Calculated properties

r²SCAN predicts that Th5Ge4As in Immm has a formation enthalpy of -1.07 eV per atom.

r²SCAN predicts that Zr4TlC3 in P63/mmc has a magnetic moment of 0.00 μB/atom.

r²SCAN gives monoclinic CaGe(PO4)2 in C2/c, No. 15 a G-modulus of 62 GPa and a Young's modulus E of 152 GPa.

r²SCAN gives orthorhombic LiSi2N3 in Cmc21, No. 36 a crystal density of 3.01 g/cc, an energy relative to competing phases of -109 meV per atom and a cohesive energy of 5.53 eV per atom.

r2SCANh predicts that tetragonal Ag2ZnGeTe4 in I-4, No. 82 has a magnetic moment of 0.00 μB/atom.

r2SCAN+rVV10 gives the (20-1) facet of monoclinic P2H in C2/m, No. 12 an E_surf of 0.16 J m-2.

r²SCAN predicts that Rh3SnB in Pm-3m has a bulk modulus B of 216 GPa.

HSE06 gives Ca3MoO6 in P21/c a calculated electronic band gap of 3.80 eV.